Calculated properties

We ran r2SCAN on tetragonal WO3 (P4/ncc) (+3% uniaxial strain along [110]) and found that its softest optical mode frequency at q = 0 (negative if unstable) is -257.8 cm-1. When Ti$_8$CN (Fm$\bar{3}$m, No. 225) is calculated with r2SCAN, the E$_f$ is -0.59 eV/atom. When Na$_3$SbSe$_4$ (I$\bar{4}$2m, No. 121) is calculated with r2SCAN, the softest optical mode frequency at q = 0 (negative if unstable) is 35.62 cm-1, the mean high-frequency relative permittivity is 3.870, the static refractive index n(0) averaged over directions is 1.967 and the Δn (n$_e$ − n$_o$) is 0.059. When SnPb2O4 (P1) is calculated with PBE0, the computed direct band gap is 3.674 eV. When Sc$_4$AsSb$_2$Bi (P2/m, No. 10) ((001) biaxial strain, ε$_∥$ = -3.6%, ε$_⊥$ = 0) is calculated with r2SCAN, the density of states within about 0.2 eV of the Fermi energy is 0.155 states/eV per atom, the E(ε) − E(0) is 35.36 meV/atom and the half-trace of the in-plane stress tensor (compression negative) is -6.904 GPa. When CsLiCu$_2$Br$_4$ (I222, No. 23) is calculated with PBEsol (remark: without LO-TO splitting), the maximum zone-center phonon frequency (no LO-TO splitting) is 312 cm-1. We ran r2SCAN on Ga3AlPBi3 (Amm2) and found that its atomic volume is 28.9 Å³/atom. We ran PET-OMAD-S (machine-learned potential) on Cu$_2$HfP$_2$ (P$\bar{3}$m1, No. 164) and found that its G$_H$ is 45.46 GPa, its VRH Young's modulus is 123.0 GPa, its elastic modulus C$_{11}$ is 229.3 GPa, its elastic modulus C$_{12}$ is 95.62 GPa, its elastic modulus C$_{13}$ is 92.29 GPa and its elastic modulus C$_{33}$ is 228.9 GPa. When BaPdO3 (P63mc) (-2.4% uniaxial strain along [11-20]) is calculated with PET-OMat-S (machine-learned potential), the atomic volume is 15.6 Å³/atom. When Y5ScSe3S3 (Cm) is calculated with PBEsol, the density of states within about 0.4 eV of the Fermi energy is 0.270 states/eV per atom, the G$_H$ is 54.46 GPa, the VRH Young's modulus is 136.7 GPa, the largest normal-mode wavenumber at the simulation cell's Brillouin-zone center is 338.1 cm-1, the enthalpy of mixing ΔH$_{mix}$ from the R3m end members Sc$_2$SeS and Y$_2$SeS is 16.54 meV/atom and the VRH Poisson's ratio is 0.255. When Mg2GeO4 (I-42m) is calculated with r2SCAN, the static relative permittivity is 5.3. When InAlS$_3$ (R3c, No. 161) (ε = -4.5% along [0001], all other strain components zero) is calculated with r2SCAN, the computed VBM–CBM gap is 2.50 eV. When Mg$_2$Ge$_2$P$_3$Sb (C2, No. 5) is calculated with HISS+SOC, the computed direct band gap is 1.859 eV and the hole effective mass m$_h$* harmonically averaged over directions is 0.277 m₀. When ZrAlZn (I4mm) is calculated with PET-MAD-S 1.6 (machine-learned potential), the elastic modulus C$_{44}$ is 87.49 GPa, the VRH Poisson's ratio is 0.327, the v$_L$ (polycrystal) is 5.062 km s⁻¹, the transverse sound velocity v$_t$ of the polycrystalline aggregate is 2.567 km s⁻¹ and the elastic-constant Debye temperature T$_D$ is 330.7 K. When BeAuVO$_4$ (I$\bar{4}$, No. 82) is calculated with LDA, the softest optical mode frequency at q = 0 (negative if unstable) is -78.51 cm-1. We ran r2SCAN on Ga5AlP4As2 (P3m1) and found that its unit cell dimension a is 3.904 angstrom, its c-axis length is 19.44 angstrom, its theoretical density is 4.203 g/cm^3 and its average nearest-neighbor distance is 2.351 angstrom. When SnPtS$_4$ (P$\bar{3}$m1, No. 164) ([1$\bar{1}$00] axis strained uniaxially by +1.5%) is calculated with r²SCAN+D3(BJ), the atomic volume is 20.9 Å³/atom. When Y$_3$Zr (Pm$\bar{3}$m, No. 221) is calculated with HSE06, the computed VBM–CBM gap is 0.00 eV. When CuCd$_2$As$_2$O$_8$ (P$\bar{1}$, No. 2) is calculated with r²SCAN+D3(BJ), the magnetic moment per atom is 0.08 μB/atom. When TaRuNiCu (I$\bar{4}$m2, No. 119) is calculated with r2SCAN, the E$_f$ is -0.17 eV/atom. We ran PBEsol on TiF$_3$ (Pm$\bar{3}$m, No. 221) and found that its magnetic moment per atom is 0.25 μB/atom. When RbNaCdSnCl$_6$ (R3, No. 146) is calculated with PET-MAD-S 1.6 (machine-learned potential), the G$_H$ is 8.19 GPa, the VRH Young's modulus is 22.33 GPa, the elastic modulus C$_{11}$ is 40.61 GPa, the elastic modulus C$_{12}$ is 22.18 GPa, the elastic modulus C$_{13}$ is 23.32 GPa and the elastic modulus C$_{33}$ is 30.22 GPa. We ran MACE-MPA-0 (machine-learned potential) on TiNiGa (P$\bar{6}$2m, No. 189) ((10$\bar{1}$0) biaxial strain, ε$_∥$ = +1%, ε$_⊥$ = 0) and found that its E(ε) − E(0) is 2.604 meV/atom and its half-trace of the in-plane stress tensor (compression negative) is 2.912 GPa. When Cu$_2$CdGeSTe$_3$ (Cm, No. 8) is calculated with r2SCAN (remark: doubtful: the gap is so narrow that the bands may be inverted), the hole effective mass m$_h$* harmonically averaged over directions is 0.155 m₀.